First-principles data

* VRhGe (F-43m): r2SCAN meta-GGA (remark: without LO-TO splitting) highest zone-center phonon frequency 257 cm⁻¹
* Bi2Se5 (Fdd2): r2SCAN meta-GGA (remark: without LO-TO splitting) highest zone-center phonon frequency 244 cm⁻¹
* SrLaAgSe3 (Cmcm): DFT (PBEsol) (remark: without LO-TO splitting) highest zone-center phonon frequency 177 cm⁻¹
* Mn2CoZn (P4mm): HSE06 hybrid DFT (remark: without LO-TO splitting) highest zone-center phonon frequency 227 cm⁻¹
* Li2SrTiO4 (I-42m): LDA+U (remark: without LO-TO splitting) highest zone-center phonon frequency 700 cm⁻¹
* Cs2BaCaZnSe4 (Cm), +2% biaxial strain in the (010) plane: r2SCAN meta-GGA (remark: without LO-TO splitting) highest zone-center phonon frequency 257 cm⁻¹
* Ti2Nb5 (R-3m): DFT (PBEsol) (remark: without LO-TO splitting) highest zone-center phonon frequency 226 cm⁻¹
* L10 AuCu (P4/mmm): r2SCAN meta-GGA (remark: without LO-TO splitting) highest zone-center phonon frequency 191 cm⁻¹